Simulation summary

Task: estimate the rev-vdW-DF2 result for the (010) surface of ZrTiNbN3 (Imm2) (6.6 Å film).
Answer: N(E) within ~0.2 eV of EF 0.375 states/eV per atom

Q: What does PBEsol give for Cd2Mg2SSeTe2 (Pmm2, #25)?
A: The bulk modulus K is 45 GPa.